Compound, Case, Theory, Remark, Result
bare Ir(111) surface, "band of the bend of CH bonded to two C and Ru (mixed with the C-C stretch of CH bonded to two C and Ru; the highest in wavenumber of 6 such; 2 modes per cell) at the reacting site after the step RuCp2 → Ru(C5H5)* + C5H5*, 1.0 nm² cell", rev-vdW-DF2, such values missed their lab check in r2SCAN+rVV10; the product may have lower forms, intensity-weighted band centre (harmonic) 1403 1/cm
bare Mo(110) surface, "band of the rock of CH3 bonded to three Mo (mixed with the symmetric Mo-C stretch of CH3 bonded to three Mo; the lower in wavenumber of 2 such; one mode per cell) at the reacting site before the step Me* → CH2* + H* (earlier: Me is adsorbed alone), 1.1 nm² cell", rev-vdW-DF2, such values missed their lab check in r2SCAN+rVV10, band position (harmonic approximation) 442 1/cm
germanium, "Al-Bi pair (Al_{Ge}–Bi_{Ge}), at the measured lattice, charge 0, C3v symmetry, local vibrational mode: the highest of 2, 2-fold degenerate", RPBE, -, "ω_harm (64-site cell, 1 k-point) 407 1/cm"
gallium mononitride, "B-Mn pair (B_{Ga}–Mn_{Ga}), charge +2, Cs symmetry, local vibrational mode: the 2nd highest of 8 found about its light atoms", HSE06 at r²SCAN's lattice, -, harmonic wavenumber ν̃ 935 1/cm
alpha-cristobalite SiO2 (101) surface carrying 4.9 × 10¹⁴ single silanols/cm², "band of the Si-O stretch of OH bonded to Si (mixed with the bend of OH bonded to Si; motion of the slab's own bonds; 6 modes per cell) at the reacting site before the step O-H* + SiMe3(OMe) → O-SiMe2(OMe)* + CH4, 1.6 nm² cell", PBEsol, such values missed their lab check in r2SCAN+rVV10, intensity-weighted band centre (harmonic) 906 1/cm
bare Cu(111) surface, "band of the rock of CH3 bonded to Si (mixed with the antisymmetric Si-C stretch of CH3 bonded to Si; the 2nd highest in wavenumber of 3 such; 2 modes per cell) at the reacting site after the step SiMe3(NMe2) → SiMe3* + NMe2*, 0.9 nm² cell", r²SCAN+rVV10, such values missed their lab check in r2SCAN+rVV10; the product may have lower forms, intensity-weighted band centre (harmonic) 724 1/cm; harmonic frequency with H replaced by D 564 1/cm
β-Si3N4(0001) with 6.0 NH2/nm² and 6.0 NH/nm², "band of the torsion of NH2 bonded to Hf (mixed with the wag of NH2 bonded to Hf; one mode per cell) at the reacting site before the step N-HfCl(NH2)2* + NH3 → N-Hf(NH2)3* + HCl (earlier: HfCl4 binds at N-H and loses Cl as HCl, then NH3 replaces the grafted group's Cl with NH2, releasing HCl (twice)), 1.5 nm² cell", PBEsol, "such values missed their lab check in r2SCAN+rVV10; less sure, as it couples to atoms that were held", band position (harmonic approximation) 467 1/cm
gallium monoarsenide, "C-Li pair (C_{As}–Li_{i}), charge 0, C3v symmetry, local vibrational mode: the 3rd highest of 4, 2-fold degenerate", PBEsol at r²SCAN's lattice, -, "ω_harm (64-site cell, 1 k-point) 397 1/cm"